Ga at the As site near the interface of pseudomorphic Al0.25Ga0.75As on a GaAs(001) substrate, 0.9 Å into the GaAs from interface 1, at a site bonded to 4 Ga, Fermi level at the VBM of GaAs, against α-Ga and grey As by DFT-r2SCAN (remark: one site in one model; not converged with the cell's size; not checked against measurements) → E^f (q = +1) 2.54 eV, E^f (q = 0) 2.41 eV, E^f (q = -1) 2.59 eV